Calculated properties

PBE+D3(BJ) run on YTaBr7F (space group P1) finished: volume = 31.6 Å³/atom
GLLB-SC run on GeBiSbTe4, two-dimensional (2D) nanosheet finished: hole mass (harmonic mean over directions) = 0.432 m_e
r²SCAN+D3(BJ) run on Se (selenium) (space group P3_121), +1% uniaxial strain along [11-20] (remark: doubtful: it relaxed to a cell whose proportions differ from the given one's by over 8%) finished: mean electron mass = 0.22 m_e
GFN1-xTB (tight binding) run on B2NAs (space group Cm) finished: density of states within about 0.2 eV of the Fermi level = 0.249 states/eV per atom, mean Fermi velocity = 3.333 10⁵ m/s
PET-OMat-S (machine-learned potential) run on CoNiAl2 (space group R3m) finished: bulk modulus = 129 GPa
MS2 run on GaP (gallium(III) phosphide) finished: energy relative to the R-3m structure = -133.9 meV/atom
DFT (PBEsol) run on CoPtAgAl (space group F-43m), on the lattice of RuPtAgAl finished: mean distance to the nearest neighbour = 2.667 Å, mean distance from the Co site to its 8 nearest neighbours = 2.667 Å
r2SCAN meta-GGA run on YScBN3 (space group P3m1) finished: lowest optical phonon at the zone centre (negative if imaginary) = -534.3 cm⁻¹
DFT (PBEsol) run on Sr2ZrNbO6 (space group P4/mmm), at 2 GPa finished: theoretical band gap = 0.00 eV
DFT (PBE) run on W3Mn (space group R-3m) finished: net moment = 0.31 μB/atom
r2SCAN meta-GGA run on In6AlN5As2 (space group R3m) finished: density of states within about 0.4 eV of the Fermi level = 0.144 states/eV per atom
DFT (PBE) run on ordered Mo0.5W0.5Te2, two-dimensional (2D) nanosheet finished: theoretical smallest direct gap = 1.192 eV
WC run on ordered Ga0.75Al0.25P (space group Amm2), -0.75% biaxial strain in the (001) plane finished: theoretical band gap = 1.39 eV
r2SCAN meta-GGA run on Fe3SO6 (space group R3) finished: lattice constant a = 5.244 Å, lattice constant c = 15.04 Å, density = 4.110 g/cm³, mean distance to the nearest neighbour = 1.754 Å, shortest distance from Fe to its first shell of neighbours = 1.813 Å, longest distance from Fe to its first shell of neighbours = 2.135 Å
rVV10 run on ordered W0.25Mo0.75O3 (space group Pm), -1% uniaxial strain along [100] finished: lattice constant a = 3.868 Å, lattice constant b = 3.738 Å, lattice constant c = 14.22 Å, density = 5.362 g/cm³, mean distance to the nearest neighbour = 1.785 Å, shortest distance from O to its first shell of neighbours = 1.688 Å
DFT (PBE) run on Ge5Si9 (space group R3m), +1.5% uniaxial strain along [0001] finished: lattice constant a = 3.923 Å, lattice constant c = 68.41 Å, density = 3.365 g/cm³, mean distance to the nearest neighbour = 2.406 Å, shortest distance from Si to its first shell of neighbours = 2.386 Å, longest distance from Si to its first shell of neighbours = 2.452 Å